Computed values

* gas-phase reaction VCl3(OiPr) → VCl3 + OiPr: ωB97M(2)//PBE0-D3(BJ) (remark: not checked against measurements) BDE at 298 K 357.9 kJ mol⁻¹
* the gas-phase reaction Ga(NCO)3 → Ga(NCO)2 + NCO: PBE0-D3(BJ) (remark: not checked against measurements) BDE at 298 K 402.0 kJ mol⁻¹, molar reaction entropy Δ_rS_m at 298 K and 1 bar 168 J/(mol K)
* gas-phase reaction Zn(acac)2(NH2Me) → Zn(acac)2 + MeNH2, acac: acetylacetonato: ωB97M(2)//PBE0-D3(BJ) (remark: not checked against measurements) BDE at 298 K 46.4 kJ mol⁻¹
* the gas-phase reaction ZnMeCl → ZnMe + Cl: r2SCAN-D4//PBE0-D3(BJ) BDE at 298 K 455.0 kJ mol⁻¹
* the gas-phase reaction AlMe2(acac) → AlMe(acac) + Me, acac: acetylacetonato: ωB97M(2)//PBE0-D3(BJ) (remark: not checked against measurements) BDE at 298 K 372.8 kJ mol⁻¹
* gas-phase reaction GeCl2(CO) → GeCl2 + CO: ωB97M(2)//PBE0-D3(BJ) (remark: not checked against measurements; a ligand is only loosely held) BDE at 298 K 9.3 kJ mol⁻¹
* gas-phase reaction TaEt3 → TaEt2 + Et: r2SCAN-D4//PBE0-D3(BJ) (remark: a ground state's spin is unsure) BDE at 298 K 258.4 kJ mol⁻¹
* the gas-phase reaction LaEt3 → LaEt2 + Et: CCSD(T)//PBE0-D3(BJ) (remark: not checked against measurements) BDE at 298 K 259.1 kJ mol⁻¹
* the gas-phase reaction Al(CF3)3 → Al(CF3)2 + CF3: PBE0-D3(BJ) (remark: not checked against measurements) BDE at 298 K 288.0 kJ mol⁻¹, molar reaction entropy Δ_rS_m at 298 K and 1 bar 183 J/(mol K)
* gas-phase reaction Ni(CO)3(NH3) → Ni(CO)2(NH3) + CO: PBE0-D3(BJ) (remark: this method missed its lab check) BDE at 298 K 110.5 kJ mol⁻¹, molar reaction entropy Δ_rS_m at 298 K and 1 bar 165 J/(mol K)
* gas-phase reaction TeHMe → TeMe + H: PBE0-D3(BJ) (remark: spin-orbit coupling is treated only roughly) BDE at 298 K 259.4 kJ mol⁻¹, molar reaction entropy Δ_rS_m at 298 K and 1 bar 99 J/(mol K)
* gas-phase reaction GeH2(C2H4) → GeH2 + C2H4: PBE0-D3(BJ) (remark: not checked against measurements) BDE at 298 K 93.9 kJ mol⁻¹, molar reaction entropy Δ_rS_m at 298 K and 1 bar 142 J/(mol K)